DFT results

Compound  Case  Functional  Remark  Result
W (single atom) / free-standing pristine 1L 1T-PtS₂  at its most stable site  r2SCAN+rVV10  at its deepest site the atom has taken the place of one Pt, which it pushed off  distance from the sheet's mid-plane 0.44 Å; QTAIM charge of W 1.68 e; Hirshfeld spin moment of W 0.93 μ_B; N↑ − N↓ 2 μ_B; nearest-neighbor W–S distance 2.26 Å; nearest-neighbor W–Pt distance 2.51 Å
one Sr atom on a free-standing octahedral (1T) TiS₂ monolayer missing one S atom from the upper face and a nearest S atom from the lower face  at the saddle point for penetration through the sheet  r2SCAN+rVV10  -  distance from the sheet's mid-plane 0.13 Å; QTAIM charge of Sr 1.50 e; nearest-neighbor Sr–S distance 2.82 Å; nearest-neighbor Sr–Ti distance 3.20 Å; sheet distortion energy (E_dist) 2.66 eV